Computed values

Crystal & Case & Functional & Energy of the next electron configuration found above the lowest at 1.4 Å separation [eV] & Energy of the next electron configuration found above the lowest at 1.5 Å separation [eV] & Energy of the next electron configuration found above the lowest at 1.6 Å separation [eV] & Energy of the next electron configuration found above the lowest at 2.2 Å separation [eV] & Energy of the next electron configuration found above the lowest at 2.4 Å separation [eV] & Energy of the next electron configuration found above the lowest at 2.6 Å separation [eV] \\
\hline
neutral Y atom interacting with a neutral Sn atom in vacuum & most stable electronic state found & scalar-relativistic r²SCAN & 0.26 & 0.18 & 0.52 & 0.46 & 0.05 & 0.13 \\